DFT results

[r2SCAN meta-GGA] Cu9Ti2O6(B2O5)2(BO3)2 [P-1]: E_above_hull = 44 meV/atom, cohesive energy = 5.53 eV per atom, theoretical density = 4.19 g cm⁻³